Simulation summary

crystal, case, theory, remark, result
otherwise clean GaN(11-20), "reaction OH* → O* + H* (decomposition of an adsorbed fragment; the group's H moves to a surface N atom that is three or more bonds from its site, and its O atom bonds to a surface Ga atom that is two bonds from its site) at two bonded surface atoms (Ga-OH and N-H), 1.14 nm² cell", r2SCAN+rVV10, -, zero-point correction to the activation barrier (from the start of the path) -0.10 eV; zero-point correction to the reaction energy 0.01 eV
α-cristobalite SiO2(101) with 4.9 single silanols per nm², "reaction O-H* + SiH2(NHtBu)2 → O-SiH2(NHtBu)* + tBuNH2 (first ligand exchange), 1.63 nm² cell", r2SCAN+rVV10, -, "ZPE(TS) − ZPE(adsorbed state) 0.02 eV; zero-point energy correction to the transition-state energy relative to the separated reactants 0.04 eV; zero-point energy correction to the adsorption energy before reaction 0.02 eV; ΔE_ZPE of the overall reaction, from separated reactants to separated products 0.05 eV"
otherwise H-covered Si0.5Ge0.5(001)-2×1, "reaction Cl* + H* → HCl(g) (recombinative desorption) at neighbouring atoms of two dimers in one row (Si-Cl and Si-H), 2.46 nm² cell", r2SCAN+rVV10, one random arrangement of the alloy, zero-point energy correction to the activation energy -0.08 eV; zero-point energy correction to the reaction energy to the separated products -0.08 eV
hydroxylated wz-ZnO(0001) with 5.6 bridging OH per nm², "reaction O-H* + GaCl3 → O-GaCl2* + HCl (first ligand exchange), 1.08 nm² slab cell", r2SCAN+rVV10, the polar slab has an unscreened field; the saddle may be that of another motion, zero-point correction to the activation barrier (from an intermediate) -0.14 eV; zero-point energy correction to the transition-state energy relative to the separated reactants -0.06 eV
"otherwise H-covered Ge0.875Sn0.125(001)-2×1, strained to the lattice of Ge (−1.9%)", "reaction Cl* + H* → HCl(g) (recombinative desorption) at the two atoms of one dimer (Ge-Cl and Ge-H), 2.56 nm² cell", r2SCAN+rVV10, one random arrangement of the alloy, zero-point energy correction to the activation energy -0.06 eV; zero-point energy correction to the reaction energy to the separated products -0.06 eV
Si(111) with one H on each top Si atom, "etch step (*Si)SiCl3 → *SiCl + SiCl2(g) (SiCl2 leaving; once the site has reacted with 2 HCl), lateral cell area of 1.15 nm²", r2SCAN+rVV10, -, ZPE correction to the activation energy -0.04 eV; zero-point correction to the reaction energy to the separated products -0.06 eV
pristine NiAl(110) surface, "etch step CH3F(g) → CH3 (on 1 Al and 2 Ni) + F (on 1 Al) (CH3F breaking its C-F bond), lateral cell area of 0.92 nm²", r2SCAN+rVV10, -, "ΔE_ZPE for the barrier measured from the adsorbed state -0.12 eV; zero-point energy correction to the transition-state energy, relative to the separated reactants -0.08 eV; zero-point correction to the adsorption energy before reaction 0.04 eV; ΔZPE of reaction (separated reactants → product) -0.06 eV"
clean (101) facet of anatase TiO2, "reaction SiMe3(NMe2) → SiMe3* + NMe2* (dissociative adsorption), 1.16 nm² slab cell", r2SCAN+rVV10, -, ZPE(TS) − ZPE(adsorbed state) -0.03 eV; zero-point energy correction to the transition-state energy relative to the separated reactants -0.04 eV; zero-point energy correction to the adsorption energy before reaction -0.01 eV; ΔZPE of reaction (separated reactants → product) -0.01 eV